Computed values

Compound; Symmetry; Case; Functional; Remark; Result
intermetallic Cu4AgIn; Cmmm; -; rev-vdW-DF2; -; D(E) averaged from about 0.2 eV below to about 0.2 eV above E_F 0.316 states/eV per atom
Ga3AlN3As; Pm; keeping the In3AlN3As lattice; HSE06; -; D(E) averaged from about 0.2 eV below to about 0.2 eV above E_F 0.031 states/eV per atom
Pb2Zn2BiSbF2; P4mm; -; HSE06; -; D(E) averaged from about 0.2 eV below to about 0.2 eV above E_F 0.093 states/eV per atom
W3Rh2Pt; P4/mmm; -; r2SCAN; -; "D(E) averaged from about 0.2 eV below to about 0.2 eV above E_F 0.470 states/eV per atom; direction-averaged ω_p 5.808 eV; ab-plane unscreened plasma frequency 6.392 eV; ρ × λ (directional average) 11.37 10⁻¹⁶ Ω m²; in-plane ρ_0 × λ (⊥ c) 9.515 10⁻¹⁶ Ω m²; ρλ product along [001] 18.64 10⁻¹⁶ Ω m²"
Ti2VMoN2; Imm2; -; LDA; -; D(E) averaged from about 0.2 eV below to about 0.2 eV above E_F 0.735 states/eV per atom
AlGa3N2As2; P3m1; pressure: 4 GPa; r2SCAN; -; D(E) averaged from about 0.2 eV below to about 0.2 eV above E_F 0.063 states/eV per atom
LiS (dilithium disulfide); P-6m2; -; PBEsol; -; "D(E) averaged from about 0.2 eV below to about 0.2 eV above E_F 0.154 states/eV per atom; mean Fermi velocity ⟨v_F⟩ 3.037 10⁵ m/s"
CdZr2N; R-3m; -; r2SCAN; -; "D(E) averaged from about 0.2 eV below to about 0.2 eV above E_F 0.444 states/eV per atom; mean Fermi velocity ⟨v_F⟩ 4.460 10⁵ m/s; direction-averaged ω_p 3.986 eV; ab-plane unscreened plasma frequency 4.236 eV; Drude plasma energy ħω_p along the c axis 3.434 eV; ρ × λ (directional average) 16.10 10⁻¹⁶ Ω m²"
InGa3As2Sb2; R3m; keeping the InAl3As2Sb2 lattice; LDA; -; D(E) averaged from about 0.2 eV below to about 0.2 eV above E_F 0.034 states/eV per atom
intermetallic Nb5Ni; Cmmm; pressure: 15 GPa; vdW-DF3-opt1; -; D(E) averaged from about 0.2 eV below to about 0.2 eV above E_F 0.920 states/eV per atom
intermetallic CuAl7; P4/mmm; -; LDA+SOC; doubtful; D(E) averaged from about 0.2 eV below to about 0.2 eV above E_F 0.361 states/eV per atom
In2B2PSb3; P3m1; -; r2SCAN; -; D(E) averaged from about 0.2 eV below to about 0.2 eV above E_F 0.152 states/eV per atom
Sb3GaS4Te2; Cm; -; HISS; -; D(E) averaged from about 0.2 eV below to about 0.2 eV above E_F 0.217 states/eV per atom
GaAs; P63/mmc; -; LDA; -; D(E) averaged from about 0.2 eV below to about 0.2 eV above E_F 0.416 states/eV per atom
SrAuCuGe2 (strontium gold copper germanide); I-4m2; +2.25% equibiaxial strain in (001); HSE06; -; "D(E) averaged from about 0.2 eV below to about 0.2 eV above E_F 0.282 states/eV per atom; elastic strain energy 7.515 meV/atom; average in-plane stress (tensile positive) 2.569 GPa"
CaZn2AlSi (calcium zinc aluminum silicide); Imm2; -; PBEsol; -; "D(E) averaged from about 0.2 eV below to about 0.2 eV above E_F 0.196 states/eV per atom; direction-averaged ω_p 4.656 eV; ρ × λ (directional average) 20.67 10⁻¹⁶ Ω m²"